First-principles data

bare (0001) surface of α-Al2O3, ordered monolayer of the phosphonic acid C6H7O3P (R-PO(OH)2 → RPO3H* + H*, R = phenyl, H* on a surface anion)
functional: rev-vdW-DF2
remark: this kind of calculation missed its lab check; at one density or more, protons moved, so the layer isn't quite the equation's product; at one density or more, includes a rearrangement of the surface
most stable coverage by energy per molecule (among 2.56, 3.41 and 5.11): 2.56 molecules/nm²

clean monoclinic HfO2(-111), ordered monolayer of the phosphonic acid C12H11O3P (R-PO(OH)2 → RPO3H* + H*, R = biphenyl-4-yl, H* on a surface anion)
functional: BEEF-vdW on rev-vdW-DF2 geometries
remark: this kind of calculation missed its lab check; at one density or more, a proton has passed between the heads, so the equation gives their average form
preferred areal density based on per-molecule energy (2.29 versus 4.58): 2.29 molecules/nm²